Calculations on a neutral Ru-on-Ge antisite in Ru4GeSi3 (R3) (32-atom cell) with r2SCAN yield a mean outward shift of the defect site's first shell of neighbours of -0.030 Å and a largest shift of a host atom of 0.238 Å.

With PBE, we obtain for a neutral C vacancy (next to 4 Si) in ordered Ge0.5SiSn0.5C (P3m1) (24-atom cell) a mean outward shift of the defect site's first shell of neighbours of -0.251 Å and a largest shift of a host atom of 1.349 Å.

Calculations on a neutral Be vacancy (site 2 of 2) in Be3ZnO4 (I-42m) (under +0.5% of biaxial strain in the (001) plane, 40-atom cell) with PBEsol yield a mean outward shift of the defect site's first shell of neighbours of 0.289 Å and a largest shift of a host atom of 0.295 Å.

Calculations on a neutral Co antisite on the Si site in B20 CoSi (P213) (32-atom cell) with PBEsol yield a mean outward shift of the defect site's first shell of neighbours of 0.001 Å and a largest shift of a host atom of 0.101 Å.

Calculations on a neutral Ca vacancy in K3Ca2SbO6 (Fddd) (24-atom cell) with PBEsol yield a mean outward shift of the defect site's first shell of neighbours of 0.172 Å and a largest shift of a host atom of 0.204 Å.

Calculations on a neutral As-on-Sn antisite (next to 6 As) in Sn4As3P (Pm-3m) (32-atom cell) with PBE yield a mean outward shift of the defect site's first shell of neighbours of -0.074 Å and a largest shift of a host atom of 0.160 Å.

With r2SCAN, we obtain for a neutral S vacancy (next to 3 Cd and 1 Zn) in ordered Mg0.25Cd0.5Zn0.25S (P3m1) (32-atom cell) a mean outward shift of the defect site's first shell of neighbours of -0.239 Å and a largest shift of a host atom of 0.487 Å.

With rev-vdW-DF2, we obtain for a neutral W antisite on the S site (site 1 of 3) in ordered WS1.5Se0.5 (P3m1) (24-atom cell) a mean outward shift of the defect site's first shell of neighbours of -0.090 Å and a largest shift of a host atom of 0.104 Å.

Calculations on a neutral As antisite on the Ga site (site 1 of 3) in ordered Ga0.75Al0.25As (P1) (32-atom cell) with PBE yield a mean outward shift of the defect site's first shell of neighbours of 0.118 Å and a largest shift of a host atom of 0.149 Å.

Calculations on a neutral Nb vacancy in 1T-NbS2 (P-3m1) (under +1% of biaxial strain in the (0001) plane, 27-atom cell) with PBE+D3(BJ) yield a mean outward shift of the defect site's first shell of neighbours of -0.026 Å and a largest shift of a host atom of 0.119 Å.

With PBE, we obtain for a neutral O vacancy (6-fold site) in KBa3Ru2O9 (P63/mmc) (30-atom cell) a mean outward shift of the defect site's first shell of neighbours of -0.047 Å and a largest shift of a host atom of 0.373 Å.

With PBEsol, we obtain for a neutral Cs vacancy in CsNiCl3 (P63/mmc) (30-atom cell) a mean outward shift of the defect site's first shell of neighbours of 0.030 Å and a largest shift of a host atom of 0.053 Å.

Calculations on a neutral Ti vacancy in TiTa3Al2C2 (P3m1) (32-atom cell) with r2SCAN yield a mean outward shift of the defect site's first shell of neighbours of 0.072 Å and a largest shift of a host atom of 0.073 Å.

Calculations on a neutral Sb antisite on the Te site (site 1 of 4) in ordered Sn0.5Ge0.5Sb2Te4 (P-1) (28-atom cell) with PBEsol yield a mean outward shift of the defect site's first shell of neighbours of -0.060 Å and a largest shift of a host atom of 0.104 Å.

Calculations on a neutral N vacancy (site 3 of 3) in Ti6CN5 (P-1) (24-atom cell) with r2SCAN yield a mean outward shift of the defect site's first shell of neighbours of 0.062 Å and a largest shift of a host atom of 0.067 Å.

With PBE+D3(BJ), we obtain for a neutral Se antisite on the S site (site 2 of 3) in ordered MoS1.5Se0.5 (P-3m1) (36-atom cell) a mean outward shift of the defect site's first shell of neighbours of 0.038 Å and a largest shift of a host atom of 0.043 Å.

With LDA, we obtain for a neutral Al vacancy (site 3 of 3) in Ga3Al3AsSb5 (P1) (24-atom cell) a mean outward shift of the defect site's first shell of neighbours of -0.332 Å and a largest shift of a host atom of 0.401 Å.

Calculations on a neutral Ge vacancy (next to 1 S and 2 Se) in ordered Sn0.25Ge0.75S0.25Se0.75 (Pm) (32-atom cell) with r2SCAN+rVV10 yield a mean outward shift of the defect site's first shell of neighbours of -0.035 Å and a largest shift of a host atom of 0.209 Å.

With PBEsol, we obtain for a neutral La vacancy in CsLaS2 (R-3m) (under +2% of biaxial strain in the (0001) plane (on the ordered crystal's own axes), 28-atom cell) a mean outward shift of the defect site's first shell of neighbours of 0.402 Å and a largest shift of a host atom of 0.412 Å.

Calculations on a neutral N vacancy (site 4 of 4) in Sn3N4 (P31c) (28-atom cell) with PBEsol yield a mean outward shift of the defect site's first shell of neighbours of -0.096 Å and a largest shift of a host atom of 0.117 Å.

Calculations on a neutral Ge vacancy in ordered Sn0.5Ge0.5 (Pmma) (32-atom cell) with r2SCAN yield a mean outward shift of the defect site's first shell of neighbours of -0.406 Å and a largest shift of a host atom of 0.621 Å.

Calculations on a neutral O vacancy (site 4 of 8) in SiO2 (P1) (24-atom cell) with PBE yield a mean outward shift of the defect site's first shell of neighbours of -0.210 Å and a largest shift of a host atom of 0.392 Å.

Calculations on a neutral Ru vacancy (site 1 of 2) in ordered W0.5Mo0.5Ru3 (P-6m2) (24-atom cell) with PBE yield a mean outward shift of the defect site's first shell of neighbours of -0.013 Å and a largest shift of a host atom of 0.045 Å.

Calculations on a neutral Hf antisite on the Mg site (site 1 of 2) in Mg4HfN4 (P-43m) (36-atom cell) with PBEsol yield a mean outward shift of the defect site's first shell of neighbours of -0.033 Å and a largest shift of a host atom of 0.112 Å.

With PBEsol, we obtain for a neutral Al vacancy in ordered InGa0.5Al0.5O3 (R3) (40-atom cell) a mean outward shift of the defect site's first shell of neighbours of 0.217 Å and a largest shift of a host atom of 0.257 Å.

Calculations on a neutral Sb vacancy in BiSbSeTe2 (P-1) (30-atom cell) with r2SCAN+D3(BJ) yield a mean outward shift of the defect site's first shell of neighbours of 0.068 Å and a largest shift of a host atom of 0.248 Å.

With PBE, we obtain for a neutral Zn antisite on the Al site in ZnAl (R-3m) (50-atom cell) a mean outward shift of the defect site's first shell of neighbours of -0.009 Å and a largest shift of a host atom of 0.011 Å.

With PBE, we obtain for a neutral Sb vacancy (site 5 of 5) in In2Al3Sb5 (P1) (30-atom cell) a mean outward shift of the defect site's first shell of neighbours of -0.292 Å and a largest shift of a host atom of 1.512 Å.

With PBE, we obtain for a neutral Hf vacancy in Ti3HfCN3 (R3m) (32-atom cell) a mean outward shift of the defect site's first shell of neighbours of 0.062 Å and a largest shift of a host atom of 0.101 Å.

Calculations on a neutral Ge antisite on the Pb site in PbGeO4 (Pmn21) (24-atom cell) with LDA yield a mean outward shift of the defect site's first shell of neighbours of -0.194 Å and a largest shift of a host atom of 0.348 Å.

Calculations on a neutral Hf vacancy (site 1 of 2) in ordered Hf0.75Zr0.25O2 (Pmm2) (24-atom cell) with PBE yield a mean outward shift of the defect site's first shell of neighbours of 0.196 Å and a largest shift of a host atom of 0.358 Å.

With PBE, we obtain for a neutral S vacancy in spinel Sc2ZnS4 (28-atom cell) a mean outward shift of the defect site's first shell of neighbours of -0.234 Å and a largest shift of a host atom of 1.272 Å.